According to r²SCAN+rVV10, polar orthorhombic (Pca21) Hf0.5Zr0.5O2 with Ge on 6.25% of the cation sites (ε = +2% (biaxial), (111) film, Hf15Zr15Ge2O64 SQS supercell, uniform P reversal, oxygen moving across the cation planes via a Pbcm structure) has a mean anion displacement between the two polarization states, relative to the cations of 0.867 Å and an effective charge per anion over the polarization reversal path of -2.04 e.